Calculated properties

[r²SCAN] CsNa3Li12Si4O16 (I4/m, tetragonal): theoretical minimum direct energy gap = 5.66 eV
[HSE] double perovskite Sr2MgUO6: theoretical minimum direct energy gap = 4.05 eV
[r2SCANh] ZnGeTeO6 (P312, trigonal): theoretical minimum direct energy gap = 4.02 eV, theoretical Eg^SOC = 3.82 eV, density ρ = 6.25 g/cc, decomposition energy (negative if stable) = 9 meV/atom
[r2SCAN+rVV10] Ba2Ca2Bi3 (C2/m): theoretical minimum direct energy gap = 0.75 eV